First-principles data

Within r2SCAN ΔSCF, F on O's site next to interstitial H in cubic Y2O3 (Ia-3) (charge 0, atom: Y with 1 H at 2.18 Å, 5 O at 2.22 to 2.36 Å and 1 F at 2.55 Å, 2.2 Å from the defect) (remark: such values missed their lab check, which had only other elements) is found to have an yttrium 3d core-electron binding energy minus its value at the same site in the defect-free lattice of 0.02 eV, an Y 3d XPS chemical shift vs. the mean of all yttrium sites in the defect-free crystal of -0.01 eV, an initial-state component of the yttrium 3d XPS chemical shift, referenced to the same crystallographic site in the defect-free host of 0.10 eV and a final-state contribution to the Y 3d core-level shift relative to the same site in the perfect crystal of -0.08 eV.